{"compound": "gas-phase transition state leading from HfCl4 and cyclic OSiH2OSiH2 to Hf(OSiH2OSiH2Cl)Cl3", "system": "singlet path; second reactant: a molecular model of a siloxane ring of two Si; surface modeled: silica", "method": "ωB97X-D3(BJ)", "imaginary frequency ν‡ (absolute value) [cm^-1]": 153, "Hirshfeld charge of the first reactant fragment [e]": 0.02}
{"compound": "low-density non-crystalline InGaZnO4 (mass density 5.24 g/cm³)", "system": "Ga atom (bonded to 4 O at 1.82 to 1.85 Å), defect-free, melt-quenched sample 7", "method": "r²SCAN with semicore states", "remark": "such values missed their lab check; a learned potential made the glass; the sign means little, as η is near 1", "⁷¹Ga NMR quadrupolar coupling parameter C_Q [MHz]": -10.4}
{"compound": "the gas-phase dissociative electron attachment e⁻ + BH(OiPr) → BH + OiPr⁻", "method": "PBE0-D3(BJ)//ωB97X-D3(BJ)", "remark": "not checked against measurements", "0 K thermochemical limit for the reaction [eV]": 3.73}
{"compound": "single F-for-O substitution in an amorphous oxide with cation composition In:Ga:Zn = 4:2:3", "system": "nearest neighbors of the original O atom: Ga (1.82 Å), Zn (1.97 Å), Zn (2.02 Å), In (2.26 Å)", "method": "HSE06 (relaxed in HSE06)", "remark": "a learned potential made the glass; not checked against measurements; one site in one model", "transition level (1+/1−) below Ec [eV]": -0.86}
{"compound": "HCOOH on Cp-precovered Rh(111) (1.9 Cp/nm²)", "system": "in-plane cell area 1.57 nm²", "method": "optB88-vdW//rev-vdW-DF2", "remark": "the same calculation in rev-vdW-DF2 missed its lab check on clean surfaces; an adsorbed state may be short-lived", "Ead (negative = bound) [eV]": -0.72}
{"compound": "Mo", "space_group": "Im-3m", "system": "randomly distributed substitutional Si on Mo sites, defect-to-lattice-site ratio 6.0:100", "method": "PBEsol", "N(EF) [states/(eV atom)]": 0.56}
{"compound": "Ni(CH3N(CH2)CH2CH2N(CH3)CH3)(ads) on NiSi(111) terminated by a mixed Ni/Si layer", "method": "r²SCAN+rVV10//rev-vdW-DF2", "remark": "the same calculation in rev-vdW-DF2 missed its lab check", "formation energy relative to Ni(s), CH4(g), NH3(g) and H2(g) [eV]": 3.79}
{"compound": "C", "space_group": "Fd-3m", "system": "interstitial Mg, in the growth that favours it most, with chemical potentials relative to the elements of -0.03 eV for Mg", "method": "r²SCAN with HSE06 band edges", "remark": "a lower state may be missing; not checked against measurements", "formation energy E_f of the defect with charge +1 for a Fermi level at the top of the valence band [eV]": 14.96, "formation energy E_f of the defect with charge 0 for a Fermi level at the top of the valence band [eV]": 18.06, "energy of defect formation with the Fermi level at the gap centre [eV]": 17.61}
{"compound": "cation-deficient wurtzite Al0.67Sc0.33N with 2.08% of cation sites vacant to compensate Ge on 6.25% of cation sites", "system": "relaxed lattice parameters and positions (zero stress), one Al28Sc16Ge3N48 SQS, no configurational averaging", "method": "r2SCAN", "remark": "not checked against measurements", "a-axis lattice constant [Å]": 3.271, "c [Å]": 5.019}
{"compound": "monoclinic HfO2", "space_group": "P21/c", "system": "La on Hf's site next to a vacancy of O, on the O site with 3 Hf neighbours at a mean 2.08 Å, net spin 1 μB at charge 0 and 0 μB at charge -1", "method": "DD-r²SCAN", "remark": "such values missed their lab check", "ΔE_rel at q = 0, initial geometry q = -1 [eV]": 0.98, "Huang–Rhys factor on the q = 0 potential energy surface, starting from the q = -1 structure": 29, "effective phonon energy ħΩ in charge state 0, along the 0/-1 configuration coordinate [meV]": 28, "ΔE_rel at q = -1, initial geometry q = 0 [eV]": 0.93, "Huang–Rhys factor on the q = -1 potential energy surface, starting from the q = 0 structure": 28, "effective phonon energy ħΩ in charge state -1, along the 0/-1 configuration coordinate [meV]": 26}
{"compound": "4-atom Mo nucleus on a Co(0001) substrate", "system": "most stable structure located, not reacted with the substrate", "method": "r²SCAN+rVV10", "remark": "this method missed its lab check", "energy gain per atom on clustering of isolated adatoms (positive if clustering is favorable) [eV]": 1.12, "E_(N−1) + E1 − EN (adsorbed clusters and isolated adatom) [eV]": 1.64, "excess energy per atom relative to the bulk metal [eV]": 1.49, "average energy per atom needed to remove all atoms of the cluster from the surface to vacuum as free atoms [eV]": 4.50, "fragmentation energy into adsorbed clusters of 2 and 2 atoms [eV]": 1.77}
{"compound": "the gas-phase reaction Ti(OMe)4(NH2Me) → Ti(OMe)4 + MeNH2", "method": "a collision-limit estimate on ωB97M-V//PBE0-D3(BJ)", "remark": "not checked against measurements", "log10 of an upper bound on the high-pressure rate constant in s⁻¹ at 200 °C": 12.6}
{"compound": "wurtzite OZn", "space_group": "P63mc", "system": "Pt_Zn defect, charge +1, spin 1/2, about Cs symmetry, nucleus: O with 4 Zn at 1.98 to 1.99 Å, 3.4 Å from the atom with the most spin", "method": "HSE06", "local p-channel spin population (PAW-sphere projection) [electrons]": 0.011}
{"compound": "unsupported (011) nanosheet comprising 8 cationic layers of m-Hf0.5Zr0.5O2 (P21/c)", "system": "alternating Hf and Zr planes, bare surfaces", "method": "HSE06 on r²SCAN+rVV10 geometries", "remark": "this method missed its lab check; the k-mesh can miss a band edge", "ionisation potential from the bulk valence band maximum averaged over the two faces [eV]": 6.96}
{"compound": "reaction SrI2(g) + e⁻ → SrI⁺(g) + I⁻(g) + e⁻", "method": "ωB97M-V//ωB97X-D3(BJ)", "remark": "not checked against measurements", "0 K thermochemical limit for the reaction [eV]": 6.29}
{"compound": "interstitial H in amorphous In2O3", "system": "Fermi level at the conduction band minimum, against ½H2", "method": "HSE06 (relaxed in HSE06)", "remark": "a learned potential made the glass; not checked against measurements; some of its traps are shallow in r2SCAN, and may ionise in a larger cell", "standard deviation of the site-dependent formation energy for the charge state q = -1 [eV]": 0.50}
{"compound": "a-InZnO (In:Zn = 5:1)", "system": "O atom (bonded to 3 In; 3.49 Å from the defect) at interstitial H (charge +1; as a hydroxyl; nearest metals In at 2.5 Å, In at 2.7 Å, In at 2.8 Å, In at 2.8 Å and In at 2.9 Å)", "method": "HSE06 on r²SCAN geometries", "remark": "such values missed their lab check; a learned potential made the glass", "nuclear quadrupole coupling constant C_Q of ¹⁷O [MHz]": 5.03}
{"compound": "the Cu vacancy on Al/Cu-terminated C2/m CuAl(100)", "system": "ideal cut, lowest-energy termination, cell with β = 125°", "method": "PBEsol", "remark": "the same calculation in r2SCAN missed its lab check on pure metals' adatoms; a lower path may exist; this ideal face wouldn't be stable in equilibrium", "migration energy perpendicular to [0-10] [eV]": 1.79}
{"compound": "gas-phase ion-pair formation e⁻ + BH(NHMe)2 → B(NHMe)2⁺ + H⁻ + e⁻", "method": "B2GP-PLYP-D3(BJ)//ωB97X-D3(BJ)", "remark": "not checked against measurements", "0 K thermochemical limit for the reaction [eV]": 9.30}
{"compound": "titanium silicide TiSi2", "space_group": "Fddd", "system": "(111) slab, outer planes as cut: Si/Si/Si/Ti at depths of 0.0/0.3/1.2/1.5 Å, axes: 4.8 × 8.3 × 8.5 Å", "method": "RPBE//rev-vdW-DF2", "remark": "not checked against measurements", "WF [eV]": 4.85, "observed": "TiSi2 (Fddd): work function 3.95 eV"}
{"compound": "isolated neutral Sb–I atom pair", "system": "lowest-energy electronic solution found, interaction potential in units of the bare nucleus–nucleus Coulomb energy", "method": "scalar-relativistic r²SCAN", "remark": "not checked against measurements", "screening function at an interatomic distance of 1.4 Å": 0.00230, "screening function at an interatomic distance of 1.5 Å": 0.00168, "screening function at an interatomic distance of 1.6 Å": 0.00122, "screening function at an interatomic distance of 1.8 Å": 0.000578, "screening function at an interatomic distance of 2 Å": 0.000204, "screening function at an interatomic distance of 2.2 Å": -5.43e-06}
{"compound": "the aqueous cleavage of the Si-O bond of Si(OH)2F-OSiH3 (a cluster model of SiO2) by acid hydrolysis with H3O⁺", "system": "no further explicit waters, etchant at 1 mol/L, associative path", "method": "ωB97M-V/SMD//B3LYP-D4", "remark": "this method missed its lab check; the change with temperature is unreliable; with so few waters the separated reactants lie too high, so the etchant seems too reactive", "Gibbs energy of activation at 80 °C taken as the largest increase from the reactants or any preceding minimum [kJ/mol]": 89.6, "log10 k (Eyring, per bond, k in s⁻¹, 80 °C, 1 M etchant)": -0.4, "Gibbs energy of activation at 160 °C taken as the largest increase from the reactants or any preceding minimum [kJ/mol]": 100.0, "log10 k (Eyring, per bond, k in s⁻¹, 160 °C, 1 M etchant)": 0.9}
{"compound": "N_2O≡Si dangling bond near the Si(001)/Si4O5N2 interface", "system": "4.1 Å into the amorphous Si4O5N2 from interface 1, total charge 0, reaction: Si-H + HF → Si-F + H2", "method": "HISS + transition-state theory with a kT/h prefactor", "remark": "one path at one site in one model; an end point may not be fully relaxed; more than one step, with one saddle converged; the path dips below its end; the products have a lower arrangement; not checked against measurements", "log10 k_−1 (k_−1 in s⁻¹, reverse step, ZPE-corrected) at 125 °C": -13.3, "log10 k_−1 (k_−1 in s⁻¹, reverse step, ZPE-corrected) at 400 °C": -2.4}
{"compound": "a-InGaO (In:Ga = 1:5)", "system": "O atom (bonded to 3 Ga; 3.51 Å from the defect) at an O vacancy (charge +2; the missing O was bonded to 3 Ga; nearest metals Ga at 1.7 Å, Ga at 2.1 Å, Ga at 2.2 Å, Ga at 2.4 Å and Ga at 3.2 Å)", "method": "HSE06 on r²SCAN geometries", "remark": "such values missed their lab check; a learned potential made the glass", "nuclear quadrupole coupling constant C_Q of ¹⁷O [MHz]": 5.93}
{"compound": "cubic O3SrTi", "system": "H_O defect", "method": "HSE06", "closest hydrogen–titanium distance, charge state +1 [Å]": 2.07, "Δr(H) from the lattice site, q = +1 [Å]": 0.01}
{"compound": "isolated neutral In–Bi atom pair", "system": "lowest-lying state found, measured from the free-atom dissociation limit", "method": "scalar-relativistic PBE0", "remark": "not checked against measurements; lacks spin-orbit coupling, which matters here", "energy relative to the separated atoms at R = 2 Å [eV]": 3.927, "energy relative to the separated atoms at R = 2.2 Å [eV]": 0.952, "energy relative to the separated atoms at R = 2.4 Å [eV]": -0.638, "energy relative to the separated atoms at R = 2.6 Å [eV]": -1.244}
{"compound": "hydroxylated monoclinic-phase ZrO2 (-111), bridging OH site density 4.5 per nm²", "system": "reaction O-H* + O-Zr(NEtMe)3* → (O)2Zr(NEtMe)2* + HNEtMe (later ligand exchange; following O-H* + Zr(NEtMe)4 → O-Zr(NEtMe)3* + HNEtMe; the grafted Zr is bonded to two O of the surface), A = 1.33 nm² per surface cell", "method": "RPBE//r²SCAN+rVV10", "remark": "r2SCAN+rVV10 missed its lab check on barriers; other bonds change too", "energetic span of the reaction path, desorption included (largest rise from any state to a later one) [eV]": 0.62}
{"compound": "Si(CH3)(OH)2–OSiH3 + H3PO4 (aqueous Si–O cleavage, low-k organosilicate cluster model)", "system": "associative attack at 1 molar etchant, with 3 more water molecules included explicitly", "method": "r²SCAN-D4/SMD//B3LYP-D4", "remark": "this method missed its lab check", "Gibbs free energy of the reactant complex relative to the separated reactants at 25 °C [kJ/mol]": 13.2, "ΔG‡(TS1) vs. separated reactants (Si–O formation, 25 °C) [kJ/mol]": 67.8, "relative Gibbs energy of the intermediate adduct (25 °C, separated reactants taken as zero) [kJ/mol]": 62.3, "ΔG(separated reactants → TS2) for Si–O bond cleavage with transfer of hydrogen at 25 °C [kJ/mol]": 75.2, "ΔGPC relative to isolated reactants (T = 25 °C) [kJ/mol]": 14.8}
{"compound": "loss of SH from Sc(SH)3 to give Sc(SH)2 in the gas phase", "method": "r²SCAN-D4//ωB97X-D3(BJ)", "remark": "not checked against measurements", "bond dissociation energy at 0 K [eV]": 3.99}
{"compound": "Ta at the fcc Cu Σ5 (210)[001] symmetric tilt GB", "system": "solute on the Cu site 1.1 Å away from the interface plane, boundary area of 0.86 nm² per solute atom", "method": "r2SCAN", "remark": "this method missed its lab check", "segregation energy relative to a substitutional site in bulk Cu (negative = favorable segregation) [eV]": 0.07}
{"compound": "clean (100) facet of the cubic polymorph of TaN (distorted structure)", "system": "surface Ta atom (bonded to H and 5 N; 0.5 Å below the adsorbate-free surface's top heavy atom) beside reacted SiHMe3 (split into C3H9Si (on N) and H (on Ta)), adsorbate coverage of 0.65 per nm²", "method": "PBEsol ΔSCF on r²SCAN+rVV10 geometries", "remark": "its lab check passed, but had no case like this; the thin slab distorts; the surface is metastable, as it has a lower form; the slab is probably too thin, so it may be 0.4 eV off; other products may be lower", "Ta 4f7/2 BE shift from the substrate signal [eV]": -0.48}
{"compound": "an isolated pair of neutral Be atoms", "system": "lowest electronic state found, spin-unrestricted", "method": "scalar-relativistic r²SCAN", "net number of unpaired electrons at 0.05 Å": 2, "net number of unpaired electrons at 0.07 Å": 2, "net number of unpaired electrons at 0.1 Å": 2, "net number of unpaired electrons at 0.125 Å": 2, "net number of unpaired electrons at 0.15 Å": 2, "net number of unpaired electrons at 0.2 Å": 2}